- single magnesium atom on the (100) face of gold: r2SCAN+rVV10 minimum adatom–Au distance in the ground-state adsorption geometry 2.63 Å, height above the topmost atom of the clean surface at the most stable adsorption site 1.57 Å, Bader charge q in the most favorable site 1.45 e, Hirshfeld spin moment (absolute value) of the adsorbed atom at its global-minimum adsorption site 0.00 Bohr magnetons